1. Ge3Nb2Si3W (C2): HSEsol volume 14.5 Å³/atom
2. RuSiTi (Pnma), neutral Li(i) defect, 24-atom host supercell, chemical potentials taken from the elemental phases: PBEsol defect formation energy 2.30 eV
3. corundum-type O3V2 (R-3c): PBEsol+SOC density of states within about 0.2 eV of the Fermi level 0.670 states/eV per atom, largest spin moment on one atom 1.142 μB, largest orbital moment on one atom, in size 0.019 μB; vs expt.: ordered moment 1.2 μB (for V)
4. cubic CdS (F-43m), Si(Cd) defect, substituted fraction x = 1/16: r²SCAN50 calculated gap between filled and empty levels 2.995 eV
5. Al2AsGa2Sb3 (Cm): PET-OMAD-S (machine-learned potential) volume 27.4 Å³/atom
6. C54 Al2Ru, Cu(Ru) defect, substituted fraction x = 1/8: HSE06 (remark: doubtful: it includes the strain energy of another functional's geometry) substitution energy 3.59 eV
7. Br2NbO, vanadium on the Nb site in a sheet, substituted fraction x = 1/8: HSE06 lattice constant a 3.879 Å, lattice constant b 6.990 Å, height between the outermost atoms 4.181 Å, mean distance from the doped site to its 2 nearest neighbours 1.848 Å, change in area per atom -0.782 %
8. TaSnS2Se2 (P-1): rVV10 density of states within about 0.4 eV of the Fermi level 0.346 states/eV per atom